DFT results

Ru4NiSi5 (C2/m); TM; density of states N(E) averaged over approximately EF ± 0.2 eV: 0.531 states/eV per atom
TiV2N (P4/nmm); HSE06; density of states N(E) averaged over approximately EF ± 0.2 eV: 0.533 states/eV per atom
MgPd5Zn2(100) (I4/mmm), film thickness 10.2 Å; HSE06; density of states N(E) averaged over approximately EF ± 0.2 eV: 0.152 states/eV per atom
V2CuGa(010) (P21/m), film thickness 6.2 Å; r2SCAN; density of states N(E) averaged over approximately EF ± 0.2 eV: 0.751 states/eV per atom
MnFe2Ge (Fm-3m), (110) surface, 6.0 Å film; PBEsol (remark: doubtful); density of states N(E) averaged over approximately EF ± 0.2 eV: 1.288 states/eV per atom; spin polarisation near the Fermi level: 52.51 %; max. atomic spin moment ms: 2.891 μ_B
IrGe (Pnma), (100) surface, 11.1 Å film; r2SCAN (remark: doubtful); density of states N(E) averaged over approximately EF ± 0.2 eV: 0.488 states/eV per atom
La3Ta2N6(101) (I4/mmm), film thickness 11.9 Å; r²SCAN+SOC; density of states N(E) averaged over approximately EF ± 0.2 eV: 0.155 states/eV per atom
Pt2Cu, slab model of the (0001) surface, around 13 angstroms thick, outermost platinum swapped out for nickel; MS0 (remark: doubtful); density of states N(E) averaged over approximately EF ± 0.2 eV: 0.660 states/eV per atom
Ga4AlN2As3 (R3m); LDA; density of states N(E) averaged over approximately EF ± 0.2 eV: 0.076 states/eV per atom
Pd4AgO8 (C2/m), (110) surface, 5.2 Å film; HSE12s; density of states N(E) averaged over approximately EF ± 0.2 eV: 0.416 states/eV per atom
Sc6Ag5Sn, slab model of the (001) surface, ≈7-Å-thick layer, film plane {110} in the underlying cubic frame; v2-sregTM; density of states N(E) averaged over approximately EF ± 0.2 eV: 1.073 states/eV per atom
CoPt4Ni4 (I4/mmm); HISS; density of states N(E) averaged over approximately EF ± 0.2 eV: 0.386 states/eV per atom; spin polarisation near the Fermi level: -34.78 %; max. atomic spin moment ms: 2.416 μ_B
TiFe2Rh(110) (F-43m), film thickness 4.2 Å; PBEsol (remark: doubtful); density of states N(E) averaged over approximately EF ± 0.2 eV: 0.972 states/eV per atom; spin polarisation near the Fermi level: -28.61 %; max. atomic spin moment ms: 2.751 μ_B
FeIr2Rh, slab model of the (100) surface, t_film ≈ 8 Å, surface ∥ parent {110}_tet, Co replacing the outermost Fe; PBEsol; density of states N(E) averaged over approximately EF ± 0.2 eV: 1.420 states/eV per atom; spin polarisation near the Fermi level: -11.03 %; max. atomic spin moment ms: 2.511 μ_B
LaAu2ZnAl (I-4m2); PBEsol; density of states N(E) averaged over approximately EF ± 0.2 eV: 0.672 states/eV per atom
GdAl, slab model of the (110) surface, around 8 angstroms thick, outermost aluminum swapped out for gallium; PBEsol; density of states N(E) averaged over approximately EF ± 0.2 eV: 1.242 states/eV per atom; spin polarisation near the Fermi level: -15.81 %; max. atomic spin moment ms: 6.918 μ_B
Y3Ni2Si2(010) (Immm), film thickness 4.1 Å; PBEsol; density of states N(E) averaged over approximately EF ± 0.2 eV: 1.002 states/eV per atom
LuFe2Si2 (I4/mmm); HSE06; density of states N(E) averaged over approximately EF ± 0.2 eV: 0.574 states/eV per atom
CoCu (R-3m), (11-20) surface, 5.0 Å film; r²SCAN+rVV10; density of states N(E) averaged over approximately EF ± 0.2 eV: 0.627 states/eV per atom; max. atomic spin moment ms: 2.094 μ_B
LaPtAuAl2, slab model of the (100) surface, about 9 Å thick, orientation given in the ordered crystal's axes, with cadmium in place of the outermost aluminum; HSE06; density of states N(E) averaged over approximately EF ± 0.2 eV: 0.503 states/eV per atom
WCrFeAl(110) (F-43m), film thickness 4.1 Å; r2SCAN; density of states N(E) averaged over approximately EF ± 0.2 eV: 0.669 states/eV per atom; spin polarisation near the Fermi level: 13.45 %; max. atomic spin moment ms: 2.865 μ_B
Co5Se8(001) (F-43m), film thickness 4.8 Å; HSE06; density of states N(E) averaged over approximately EF ± 0.2 eV: 0.446 states/eV per atom
PdZn5 (P-62m); r2SCAN; density of states N(E) averaged over approximately EF ± 0.2 eV: 0.245 states/eV per atom
ScHfRhZn (P4mm), (110) surface, 6.9 Å film; optPBE-vdW; density of states N(E) averaged over approximately EF ± 0.2 eV: 0.887 states/eV per atom